Simulation summary

Within r2SCAN+U, BaCoO2 [I-42d, tetragonal] is found to have a calculated minimum vertical gap between the valence and conduction bands of 2.96 eV.

Rb3AuPb4 [Pmmn, orthorhombic] was studied in r2SCAN+rVV10, where its G equals 8 GPa and its Young's modulus (Y) equals 20 GPa.